{"compound": "trigonal Tl₂Pb₂Ge₂O₇", "space_group": "P-3m1, No. 164", "method": "r2SCAN", "mean Bader basin volume (Tl) [Å³]": 27.5, "mean Bader basin volume (Pb) [Å³]": 27.5, "mean Bader basin volume (Ge) [Å³]": 8.2, "mean Bader basin volume (O) [Å³]": 15.8}
{"compound": "monoclinic InCrTe₃", "space_group": "P2₁/m, No. 11", "method": "r2SCAN+rVV10", "field gradient Vzz (In) [×10²¹ V/m²]": 17.7, "field gradient's asymmetry (In)": 0.30, "quadrupole coupling size (In) [MHz]": 331, "highest NQR line (In) [MHz]": 54.8, "field gradient Vzz (Cr) [×10²¹ V/m²]": 0.48, "field gradient's asymmetry (Cr)": 0.14}